First-principles data

Z-phase TaCrN in P4/nmm / HSE12s / frequency of the lowest Γ-point optical mode (negative values denote imaginary frequencies): 116.1 cm^-1
cubic Ni3 Ti1 in Pm-3m, on the lattice of TiRh3 / GAM / frequency of the lowest Γ-point optical mode (negative values denote imaginary frequencies): 155.1 cm^-1
tetragonal Ag1 Cu2 Te4 V1 in P-42m / TM / formation enthalpy: -0.15 eV per atom
Cs3RbTe2 in P-4m2 / DFT-PBEsol / static k value: 6.3